Compound; Space group; Theory; Energy relative to the composition-weighted average of AlN and ScN in their F-43m forms [meV/atom]
ScAl3N4; P-43m; r²SCAN+rVV10; 88.15
Sc3AlN4; P-43m; r²SCAN0; 85.58